With PBEsol, we obtain for YGaN2 (space group No. 115) an energy of formation of -0.91 eV/atom. Calculations on ordered Sc0.5Ga0.5N (space group No. 156) with PET-OMat-S (machine-learned potential) yield an energy of formation of -1.05 eV/atom.